First-principles data

Calculations on a (101) slab of FeAl6 intermetallic (space group Cmcm, #63) (spin-unpolarized) with r²SCAN yield a γ_surf of 1.28 J m⁻².

With r²SCAN, we obtain for the Be15Sn16BP32 (101) surface (space group P-4, #81) a γ_surf of 0.94 J m⁻².